Simulation summary

gaseous ScBr3, 10 Pa in 100 Pa of N2 by unimolecular rate theory on ωB97M-V//PBE0-D3(BJ) (remark: this method missed its lab check on main-group rates; the vapour is mostly oligomers, which may decompose faster; faster routes may be missing; unsure, as CCSD(T) disagrees) => log10 of an upper bound on the total one-step unimolecular decomposition rate by way of monomers in s⁻¹ (100 °C) -49.1, log10 of an upper bound on the total one-step unimolecular decomposition rate by way of monomers in s⁻¹ (200 °C) -34.6, log10 of an upper bound on the total one-step unimolecular decomposition rate by way of monomers in s⁻¹ (300 °C) -25.2, log10 of an upper bound on the total one-step unimolecular decomposition rate by way of monomers in s⁻¹ (400 °C) -18.7
gaseous Sc(N(CH3)2)3, 10 Pa in 100 Pa of N2 by unimolecular rate theory on r2SCAN-D4//PBE0-D3(BJ) (remark: the same calculation in ωB97M-V missed its lab check on main-group rates; the vapour is mostly oligomers, which may decompose faster; faster routes may be missing) => log10 of an upper bound on the total one-step unimolecular decomposition rate by way of monomers in s⁻¹ (100 °C) -18.8, log10 of an upper bound on the total one-step unimolecular decomposition rate by way of monomers in s⁻¹ (200 °C) -9.3, log10 of an upper bound on the total one-step unimolecular decomposition rate by way of monomers in s⁻¹ (300 °C) -3.2, log10 of an upper bound on the total one-step unimolecular decomposition rate by way of monomers in s⁻¹ (400 °C) 1.2, temperature at which an upper bound on the total one-step unimolecular decomposition rate by way of monomers reaches 0.01 s⁻¹ 325 °C